1. Si3P2 (Imma, orthorhombic): r2SCAN, averaged at 300 K mean hole mass 0.35 mₑ
2. KAgBi2S4 (R-3m, rhombohedral): DFT (r2SCAN) volume 24.7 Å³/atom
3. Mg2PdIn (P4/mmm, tetragonal): r2SCAN+rVV10 magnetic moment 0.00 μB/atom
4. LiCo2FeO4 (I-42m, tetragonal): DFT (r2SCAN) magnetic moment 0.12 μB/atom
5. LaAg(IO3)4 (Cc): r2SCAN+rVV10 static dielectric constant 11.8
6. Si2OI2 (C2/m, monoclinic), start: r²SCAN: GW (G0W0@r2SCAN) calculated band gap 1.98 eV
7. Na2InRhF8 (P-1, triclinic): hybrid DFT (HSE06) calculated least direct gap 3.94 eV
8. HgTaS2 (P-6m2, hexagonal): DFT (LDA) volume 19.7 Å³/atom
9. Ba3Pb5S8 (P1, triclinic): r2SCAN+rVV10 density-of-states mass of the electrons 0.45 mₑ, electron mass in the lightest direction 0.37 mₑ, electron mass in the heaviest direction 0.59 mₑ, electrons' distance to the next band at their edge 0.09 eV, density-of-states mass of the holes 0.33 mₑ, hole mass in the lightest direction 0.34 mₑ
10. Cs3LuF6 (Fm-3m, cubic): DFT (r2SCAN) electronic permittivity 2.15, lowest optical vibration at Γ -84 cm⁻¹, highest vibration at Γ, with the longitudinal shift 506 cm⁻¹
11. ScNbC2 (R-3m, rhombohedral): phonons alone in PBEsol, at 300 K mean free path of electrons at 300 K 14.6 nm
12. YSbF6 (Pm, monoclinic): DFT (r2SCAN) calculated band gap 4.52 eV
13. Ti2NbIn (Fm-3m): DFT (r2SCAN) calculated band gap 0.00 eV
14. ZrO2 (zirconium oxide) (Pnma, orthorhombic): DFT (r2SCAN) density 5.71 g/cm³, energy above competing phases 27 meV/atom, cohesive energy 7.51 eV/atom [measured: ZrO2 (P21/c): cohesive energy = 7.59 eV per atom (atomization enthalpy at 298 K, from measured heats, thermochemical cycle); ZrO2 (monoclinic, P21/c): density = 5.82 g/cm³]
15. Sc3NiC4 (Immm): DFT (r2SCAN) highest vibration at Γ, without the longitudinal shift 1042 cm⁻¹, lowest optical vibration 199 cm⁻¹, root-mean-square frequency of the vibrations 461 cm⁻¹
16. Lu2Te3 (Fddd): r2SCAN+rVV10 formation energy -1.55 eV/atom
17. Pb(IO3)F (Pm, monoclinic): DFT (r2SCAN) density 6.57 g/cm³, energy above competing phases 49 meV/atom, cohesive energy 3.29 eV/atom
18. SrTc2P2 (I4/mmm, tetragonal): DFT (r2SCAN) largest atomic moment 0.33 μB, magnetisation 0.11 T, size of the spin polarisation at Fermi level 27 %, lead of parallel spins over the best other order 10 meV per magnetic atom
19. Pt2CuZn (Fm-3m, cubic): DFT-PBEsol phonon-limited resistivity at 300 K along the best direction, with spin-orbit coupling 3.03 μΩ cm, ratio of the highest to the lowest resistivity by direction, with spin-orbit coupling 1, phonon-limited resistivity at 77 K by Ziman's formula, with spin-orbit coupling 0.58 μΩ cm, rise of the phonon-limited resistivity with temperature at 300 K, with spin-orbit coupling 0.351 % per K, Drude lifetime of the electrons at 300 K, with spin-orbit coupling 54.6 fs, plasma energy in PBEsol, with spin-orbit coupling 5.43 eV
20. KSrBiZrO6 (F-43m, cubic): a calculation of effective masses (r2SCAN on HSE06's structure, without spin-orbit coupling) hole mass in the lightest direction 2.05 mₑ, hole mass in the heaviest direction 2.05 mₑ, holes' distance to the next band at their edge 0.00 eV, electrons' least distance to the next band, among the states near their edge 3.32 eV, holes' least distance to the next band, among the states near their edge 0.00 eV, distance from the electrons' edge to the other spin's 0.00 eV
21. Ca2Zr2S5 (P-3m1, trigonal): DFT (r2SCAN) width of the hyperbolic range of photon energy 0.67 eV, chroma C* 25, lightness L* 42, redness a* 9, yellowness b* -24, least plasma energy over polarisations 0.74 eV
22. MoO3·H2O (P21, monoclinic): DFT-PBEsol density 3.65 g/cm³ [measured: H2MoO4 (phase not stated): density = 3.112 g/cm³]
23. LiTlO2 (Fd-3m, cubic): DFT (r2SCAN) electronic permittivity 4.91, lowest optical vibration -119 cm⁻¹, highest vibration at Γ, with the longitudinal shift 488 cm⁻¹
24. BaPd2BiSb (P4/nmm, tetragonal): DFT (r2SCAN) volume 25.5 Å³/atom